formula & space group & theory & result \\
\hline
Co3Cu2 & C2/m & MEAM (force field) & Voigt–Reuss–Hill shear modulus 65.62 GPa; Young's modulus E in the Hill approximation 173.3 GPa; ν$_{VRH}$ 0.320; polycrystalline longitudinal sound velocity 5.334 km/s; speed of sound (shear waves, polycrystal) 2.742 km/s; elastic Debye temperature θ$_{D}$ 404.3 K \\
Li$_{4}$NaAg$_{3}$S$_{4}$ & P$\bar{4}$3m & SevenNet-0 (machine-learned potential) & Voigt–Reuss–Hill shear modulus 13.23 GPa; Young's modulus E in the Hill approximation 36.16 GPa; ω$_{max}$(Γ) of the simulation cell 282.7 cm^-1; mixing energy relative to LiAgS and LiNaS in the F$\bar{4}$3m structure -8.424 meV/atom \\
L12 Ni3Pd & Pm-3m & MACE-MPA-0 (machine-learned potential) & Voigt–Reuss–Hill shear modulus 88.56 GPa; Young's modulus E in the Hill approximation 230.5 GPa; elastic constant C$_{11}$ 266.4 GPa; elastic constant C$_{12}$ 157.0 GPa; elastic constant C$_{44}$ 122.3 GPa; ν$_{VRH}$ 0.301 \\
Ta$_{2}$NbGe$_{6}$ & C222 & PET-MAD-S 1.6 (machine-learned potential) & Voigt–Reuss–Hill shear modulus 115.6 GPa; Young's modulus E in the Hill approximation 271.9 GPa \\
Li2IrReO6 & R-3 & PBE & Voigt–Reuss–Hill shear modulus 88.01 GPa; Young's modulus E in the Hill approximation 223.1 GPa; elastic constant C$_{11}$ 277.0 GPa; elastic constant C$_{12}$ 77.83 GPa \\
Al2AsPO8 & I-4 & MACE-MPA-0 (machine-learned potential) & Voigt–Reuss–Hill shear modulus 21.40 GPa; Young's modulus E in the Hill approximation 49.12 GPa; elastic constant C$_{11}$ 44.97 GPa; elastic constant C$_{12}$ 3.22 GPa; elastic constant C$_{13}$ 15.81 GPa; elastic constant C$_{33}$ 54.97 GPa \\
Cs3RbH4 & Pm-3m & optB88-vdW & Voigt–Reuss–Hill shear modulus 8.36 GPa; Young's modulus E in the Hill approximation 20.18 GPa; mixing energy relative to RbH and CsH in the Fm$\bar{3}$m structure 10.00 meV/atom; ν$_{VRH}$ 0.206; polycrystalline longitudinal sound velocity 2.620 km/s; speed of sound (shear waves, polycrystal) 1.594 km/s \\
YScN2 & P4/mmm & PET-MAD-S 1.6 (machine-learned potential) & Voigt–Reuss–Hill shear modulus 135.8 GPa; Young's modulus E in the Hill approximation 318.2 GPa; elastic constant C$_{11}$ 338.7 GPa; elastic constant C$_{12}$ 74.99 GPa; elastic constant C$_{13}$ 70.04 GPa; elastic constant C$_{33}$ 346.9 GPa \\